Compound; Space group; System; Theory; Theoretical band gap [eV]
MgCdSn2O4; Pmm2; -; sX-LDA; 0.54
CuFe2IO6; R3; constrained to the CuNi2IO6 lattice; HISS; 1.68
GaAlPAs; Pmm2; -1% biaxial strain in the (001) plane; LDA; 1.02
Li8Ge; I4/mmm; -; r2SCAN; 0.00